Simulation summary

compound	space group	system	theory	remark	total magnetization of the cell [Bohr magnetons]	maximum local spin moment [Bohr magnetons]
stannite-type Cu2CdSnSe4	-	chromium atom occupying a copper lattice site, site fraction 1/10	LDA	doubtful: the moment doesn't fit the electron count, so bands are partly filled on this k-mesh	4.251	3.425
Na2CdSTe	P3m1	nitrogen atom occupying a sulfur lattice site, 16.7% N doping	HSE06	-	1	0.634